First-principles data

With r2SCAN+rVV10, we obtain for K3Ba3AsP2 (Cmcm) a crystal density of 3.90 g cm⁻³, an energy relative to competing phases of -14 meV/atom and a cohesive energy (E_coh) of 3.12 eV/atom.
With HSE06, we obtain for Na3Cd2TaO6 (C2/m) a calculated band gap of 3.77 eV.